DFT results

We ran r²SCAN+rVV10 on monoclinic CaY$_{2}$Te$_{4}$ (No. 10) and found that its square root of the a-axis mean-square displacement of Ca at 298 K is 0.116 angstrom, its rms vibrational amplitude of Ca in the b direction at 298 K is 0.107 angstrom, its u$_{rms}$,∥c(Ca, 298 K) is 0.103 angstrom, its square root of the a-axis mean-square displacement of Y at 298 K is 0.097 angstrom, its rms vibrational amplitude of Y in the b direction at 298 K is 0.095 angstrom and its u$_{rms}$,∥c(Y, 298 K) is 0.109 angstrom.
We ran r2SCAN meta-GGA on BaPbGeO4 (P212121) and found that its square root of the a-axis mean-square displacement of Ge at 298 K is 0.083 angstrom, its rms vibrational amplitude of Ge in the b direction at 298 K is 0.090 angstrom, its u$_{rms}$,∥c(Ge, 298 K) is 0.079 angstrom, its square root of the a-axis mean-square displacement of O at 298 K is 0.116 angstrom, its rms vibrational amplitude of O in the b direction at 298 K is 0.116 angstrom and its u$_{rms}$,∥c(O, 298 K) is 0.122 angstrom.
We ran r²SCAN+U on orthorhombic perovskite DyCoO$_{3}$ and found that its square root of the a-axis mean-square displacement of O at 298 K is 0.068 angstrom, its rms vibrational amplitude of O in the b direction at 298 K is 0.067 angstrom and its u$_{rms}$,∥c(O, 298 K) is 0.067 angstrom.
We ran r2SCAN meta-GGA on monoclinic BaBiMgF$_{7}$ (No. 14) and found that its square root of the a-axis mean-square displacement of Ba at 298 K is 0.121 angstrom, its rms vibrational amplitude of Ba in the b direction at 298 K is 0.098 angstrom, its u$_{rms}$,∥c(Ba, 298 K) is 0.116 angstrom, its square root of the a-axis mean-square displacement of Bi at 298 K is 0.099 angstrom, its rms vibrational amplitude of Bi in the b direction at 298 K is 0.087 angstrom and its u$_{rms}$,∥c(Bi, 298 K) is 0.099 angstrom.
We ran r²SCAN+U on orthorhombic KNaMnO$_{2}$ (No. 66) and found that its square root of the a-axis mean-square displacement of Mn at 298 K is 0.088 angstrom, its rms vibrational amplitude of Mn in the b direction at 298 K is 0.096 angstrom, its u$_{rms}$,∥c(Mn, 298 K) is 0.087 angstrom, its square root of the a-axis mean-square displacement of O at 298 K is 0.110 angstrom, its rms vibrational amplitude of O in the b direction at 298 K is 0.109 angstrom and its u$_{rms}$,∥c(O, 298 K) is 0.109 angstrom.
When Mg3MnS4 (P2/c) is calculated with r2SCAN meta-GGA, the square root of the a-axis mean-square displacement of S at 298 K is 0.082 angstrom, the rms vibrational amplitude of S in the b direction at 298 K is 0.082 angstrom and the u$_{rms}$,∥c(S, 298 K) is 0.082 angstrom.
We ran r²SCAN+U on α-CrPO4-type SrCo$_{2}$Fe(PO$_{4}$)$_{3}$ and found that its square root of the a-axis mean-square displacement of O at 298 K is 0.086 angstrom, its rms vibrational amplitude of O in the b direction at 298 K is 0.081 angstrom and its u$_{rms}$,∥c(O, 298 K) is 0.082 angstrom.
We ran r2SCAN meta-GGA on hexagonal Sr$_{5}$(AsO$_{4}$)$_{3}$Cl (No. 176) and found that its u$_{rms}$,∥c(Sr, 298 K) is 0.082 angstrom, its rms thermal displacement of Sr atoms normal to the c axis at 298 K is 0.101 angstrom, its u$_{rms}$,∥c(As, 298 K) is 0.079 angstrom, its rms thermal displacement of As atoms normal to the c axis at 298 K is 0.079 angstrom, its u$_{rms}$,∥c(O, 298 K) is 0.116 angstrom and its rms thermal displacement of O atoms normal to the c axis at 298 K is 0.126 angstrom.